Within HISS, a near-interface O vacancy complexed with 2 H atoms at a-SiO2/monolayer MoS2 (within non-crystalline SiO2, 1.8 Å from interface no. 1) (remark: one site in one model; includes a wider rearrangement of the stack; the passivant doesn't stay bonded at the defect; not checked against measurements) is found to have an EB (positive = exothermic binding) from 2 atomic H, same charge +2 on both sides of the reaction of 3.46 eV.
Within r2SCAN, V_O with 2 added H near the m-HfO2(001)/a-SiO2 interface (within non-crystalline SiO2, 2.0 Å from interface no. 1) (remark: one site in one model; not checked against measurements) is found to have an EB (positive = exothermic binding) from 2 atomic H, same charge +2 on both sides of the reaction of 4.87 eV and a binding energy (positive if bound) relative to 2 free H atoms (Fermi level at mid-gap of monoclinic HfO2) of 4.87 eV.
an O-vacancy–2H complex near the interface of an orthorhombic Hf0.5Zr0.5O2(100) layer on amorphous SiO2 (depth into orthorhombic Hf0.5Zr0.5O2 from interface 1: 1.8 Å) was studied in HSE06 (remark: one site in one model; not checked against measurements), where its EB (positive = exothermic binding) from 2 atomic H, same charge +1 on both sides of the reaction equals 3.69 eV, its EB (positive = exothermic binding) from 2 atomic H, same charge 0 on both sides of the reaction equals 5.92 eV, its EB (positive = exothermic binding) from 2 atomic H, same charge -1 on both sides of the reaction equals 6.05 eV, its EB (positive = exothermic binding) from 2 atomic H, same charge -2 on both sides of the reaction equals 5.95 eV and its binding energy (positive if bound) relative to 2 free H atoms (Fermi level at the CBM of orthorhombic Hf0.5Zr0.5O2) equals 5.95 eV.
Within HSE06, an O vacancy with added 2 H near the interface of SiO2 on Si(001) (model 2) (5.2 Å into the amorphous SiO2 from interface 1) (remark: one site in one model; not checked against measurements) is found to have an EB (positive = exothermic binding) from 2 atomic H, same charge 0 on both sides of the reaction of 5.93 eV, a binding energy of 2 H atoms with respect to free atoms, positive for bound, Fermi level at the Si valence-band edge of 5.93 eV, a binding energy relative to 2 free H atoms (positive if bound), Fermi level at mid-gap of Si of 5.93 eV and an E_bind (positive = bound) referenced to 2 H atoms in vacuum, EF = EC of Si of 5.93 eV.
near-interfacial V_O defect containing 2 added H atoms, a-Al2O3 on a-SiO2 (within non-crystalline Al2O3, 1.2 Å from interface no. 1) was studied in HSE06 (remark: one site in one model; includes a wider rearrangement of the stack; an unsure charge correction; a lower structure may be missing; not checked against measurements), where its EB (positive = exothermic binding) from 2 atomic H, same charge +2 on both sides of the reaction equals 4.17 eV and its passivation energy gain relative to 2 free H atoms (positive = bound), for a midgap Fermi level in a-Al2O3 equals 4.17 eV.
a near-interface Si vacancy bearing 2 H atoms in the Si2N2O/Si(001) stack (z = 3.5 Å into Si, with z = 0 at interface 1) was studied in HISS (remark: one site in one model; a broken-symmetry spin state; an unsure charge correction; not checked against measurements), where its EB (positive = exothermic binding) from 2 atomic H, same charge +1 on both sides of the reaction equals 8.21 eV, its binding energy of 2 H atoms with respect to free atoms, positive for bound, Fermi level at the Si valence-band edge equals 8.21 eV and its binding energy relative to 2 free H atoms (positive if bound), Fermi level at mid-gap of Si equals 7.65 eV.
Within HSE06+D3(BJ), a near-interface S vacancy complexed with 2 H atoms at a-HfO2/monolayer MoS2 (interface 1, 1.5 Å deep in the monolayer MoS2) (remark: one site in one model; a nearby site is lower; a lower state of another sort isn't counted; a broken-symmetry spin state; its depth differs with its charge; not checked against measurements) is found to have an EB (positive = exothermic binding) from 2 atomic H, same charge -1 on both sides of the reaction of 5.41 eV.
an O vacancy with added 2 H near the interface of HfO2/SiO2 on Si0.75Ge0.25(001) strained to Si (1.3 Å into the amorphous SiO2 from interface 1, the upper (001) face of Si0.75Ge0.25 against SiO2) was studied in r2SCAN (remark: one site in one model; the passivant doesn't stay bonded at the defect; its depth differs with its charge; not checked against measurements), where its EB (positive = exothermic binding) from 2 atomic H, same charge +1 on both sides of the reaction equals 3.98 eV.
Within HISS, an O-vacancy–2H complex near the interface of an orthorhombic Hf0.5Zr0.5O2(100) layer on amorphous Al2O3 (within non-crystalline Al2O3, 0.7 Å from interface no. 1) (remark: one site in one model; a lower structure may be missing; the passivant doesn't stay bonded at the defect; not checked against measurements) is found to have a binding energy (positive if bound) relative to 2 free H atoms (Fermi level at the VBM of orthorhombic Hf0.5Zr0.5O2) of 11.04 eV.
Within r2SCAN, an O vacancy with added 2 H near the interface of SiO2 on Si0.75Ge0.25(110) strained to Si (within non-crystalline SiO2, 0.3 Å from interface no. 1) (remark: one site in one model; includes a wider rearrangement of the stack; not checked against measurements) is found to have an EB (positive = exothermic binding) from 2 atomic H, same charge -1 on both sides of the reaction of 4.18 eV and an EB (positive = exothermic binding) from 2 atomic H, same charge -2 on both sides of the reaction of 3.74 eV.
Within HSE06, a V_N–2H complex near the interface of SiO2 on the polar GaN faces (1.3 Å from the SiO2/Ga-face GaN(0001) interface (interface 1), on the GaN side) (remark: one site in one model; the defect moves or rebonds away from this site; includes a wider rearrangement of the stack; an unsure charge correction; the passivant doesn't stay bonded at the defect; its depth differs with its charge; not checked against measurements) is found to have an EB (positive = exothermic binding) from 2 atomic H, same charge +3 on both sides of the reaction of 3.87 eV, an EB (positive = exothermic binding) from 2 atomic H, same charge +2 on both sides of the reaction of 4.51 eV and a binding energy w.r.t. 2 gas-phase H atoms (positive when bound), Fermi level at the valence band edge of GaN of 6.64 eV.
Within r2SCAN, an O vacancy with added 2 H near the interface of HfSiO4 on Si(001) (0.4 Å into the amorphous HfSiO4 from interface 1, the upper (001) face of Si against HfSiO4) (remark: one site in one model; a lower structure may be missing; its depth differs with its charge; not checked against measurements) is found to have an EB (positive = exothermic binding) from 2 atomic H, same charge +2 on both sides of the reaction of 5.68 eV.
Within r2SCAN, near-interfacial V_O defect containing 2 added H atoms, a-SiO2 on a-InGaZnO4 (within non-crystalline SiO2, 5.6 Å from interface no. 1) (remark: one site in one model; includes a wider rearrangement of the stack; an unsure charge correction; not checked against measurements) is found to have an EB (positive = exothermic binding) from 2 atomic H, same charge +2 on both sides of the reaction of 4.24 eV.